First-principles data

At the LDA level, YScAl2N4 [Pmmm] (remark: doubtful: the cell and its end members may not have kept one structure) shows an alloy formation enthalpy from the Pmmm parent compounds YSc3N4 and YAl3N4 of 150.3 meV per atom.